DFT (r2SCAN) gives orthorhombic NiRhIr2 [#25] a Curie–Weiss θ of 65 K.
r2SCAN with spin–orbit coupling predicts that rhombohedral LaYRu4 [#160] has an orbital magnetic moment of yttrium with spins along c of -0.002 μ_B and a μ_orb of Y (spins ∥ a) of 0.001 μ_B.